At the DFT-PBEsol level, rhombohedral As1 Ga4 N1 P2 [R3m, #160] shows a lowest optical phonon at the zone centre (negative if imaginary) of 55.23 cm⁻¹.